compound; system; theory; remark; ⁷¹Ga NMR quadrupolar coupling parameter C_Q [MHz]
am-InGaZnO₄; Ga atom (bonded to 4 O at 1.84 to 1.86 Å), quenched sample no. 3, free of defects; HSE06 on r2SCAN geometries; "such values missed their lab check; a learned potential made the glass; the sign means little, as η is near 1"; 11.2